We ran rev-vdW-DF2 on Al2SeS in R3m and found that its lowest ω_opt(Γ) (< 0 if imaginary) is 75.21 cm-1.

When monoclinic TaNb₂Mo₈ in C2/m is calculated with SevenNet-l3i5 (machine-learned potential), the lowest ω_opt(Γ) (< 0 if imaginary) is 99.80 cm-1.

When triclinic Au₂ZnSiSeTe₃ in P1 is calculated with PET-MAD-S 1.6 (machine-learned potential), the lowest ω_opt(Γ) (< 0 if imaginary) is 28.86 cm-1.

We ran EAM (force field) on trigonal Pt₃Pd₂Cu in P-3m1 and found that its lowest ω_opt(Γ) (< 0 if imaginary) is 39.96 cm-1.

When orthorhombic Co₂Pt₇ in Fmmm is calculated with PET-OMat-S (machine-learned potential), the lowest ω_opt(Γ) (< 0 if imaginary) is 77.01 cm-1.

When tetragonal BaSnZrTiO₆ in P4mm is calculated with SevenNet-0 (machine-learned potential), the lowest ω_opt(Γ) (< 0 if imaginary) is -129.6 cm-1.

We ran PET-OMat-S (machine-learned potential) on tetragonal Ca₃Hf₂Se₇ in I4/mmm and found that its lowest ω_opt(Γ) (< 0 if imaginary) is -118.4 cm-1.

We ran GGA-PBEsol on monoclinic Bi₂ScS₄Cl in C2/m and found that its lowest ω_opt(Γ) (< 0 if imaginary) is 41.71 cm-1.

We ran SOGGA on VMoMnGe in F-43m (remark: not the ground state) and found that its lowest ω_opt(Γ) (< 0 if imaginary) is 172.6 cm-1.

We ran PET-OMAD-S (machine-learned potential) on rhombohedral Li₂CaAg₂Sb₂ in R-3m and found that its lowest ω_opt(Γ) (< 0 if imaginary) is 44.40 cm-1.

When triclinic C₁₀H₆Cl₂N₂S₂ in P-1 is calculated with rVV10, the lowest ω_opt(Γ) (< 0 if imaginary) is 52.18 cm-1.

We ran GGA-PBEsol on BaCu2GeS4 in I222 and found that its lowest ω_opt(Γ) (< 0 if imaginary) is -42.17 cm-1.

When tetragonal Hf₄CuAl in P4/mmm is calculated with PET-OMat-S (machine-learned potential), the lowest ω_opt(Γ) (< 0 if imaginary) is 64.42 cm-1.

We ran r²SCAN on Sc3Ag2In in P4/mmm and found that its lowest ω_opt(Γ) (< 0 if imaginary) is 74.75 cm-1.

We ran PET-OMat-S (machine-learned potential) on trigonal BaCrV₂O₈ in P-3m1 and found that its lowest ω_opt(Γ) (< 0 if imaginary) is -30.45 cm-1.

We ran GFN1-xTB (tight binding) on monoclinic silicon (Si) in C2/m (+2.4% (010) biaxial strain) and found that its lowest ω_opt(Γ) (< 0 if imaginary) is 96.36 cm-1.

When tetragonal BaAl₄ in I4/mmm (ε_biax = +1.5% in the (001) plane, all other strains zero) is calculated with GGA-PBEsol, the lowest ω_opt(Γ) (< 0 if imaginary) is 71.65 cm-1.

When Cu4PbSiS4Se2 in Cm is calculated with PET-MAD-S 1.6 (machine-learned potential), the lowest ω_opt(Γ) (< 0 if imaginary) is 43.36 cm-1.

When Mo16AgAu in C2/m is calculated with PET-MAD-S 1.6 (machine-learned potential), the lowest ω_opt(Γ) (< 0 if imaginary) is 78.68 cm-1.

We ran PET-MAD-S 1.6 (machine-learned potential) on tetragonal AgCu₂SbS₄ in I-42m and found that its lowest ω_opt(Γ) (< 0 if imaginary) is 45.52 cm-1.

We ran MACE-MPA-0 (machine-learned potential) on tetragonal ScPt₂Cd in P4/mmm and found that its lowest ω_opt(Γ) (< 0 if imaginary) is 89.17 cm-1.

We ran PET-OMat-S (machine-learned potential) on IrMn3Ag2 in Pm (remark: doubtful) and found that its lowest ω_opt(Γ) (< 0 if imaginary) is 65.77 cm-1.

We ran GGA-PBEsol on monoclinic Na₂YScTe₄ in P2/m and found that its lowest ω_opt(Γ) (< 0 if imaginary) is 49.56 cm-1.

When hexagonal TaCu₃ in P6₃/mmc is calculated with GGA-PBEsol, the lowest ω_opt(Γ) (< 0 if imaginary) is -28.32 cm-1.